First-principles data

In2Se (P-3m1) (on the lattice of In2Te) was studied in HSE06, where its calculated band gap equals 0.00 eV.